* CaGeSi(11-20) surface in R3m, #160, 7.8 Å film: r2SCAN+D3(BJ) work function 3.17 eV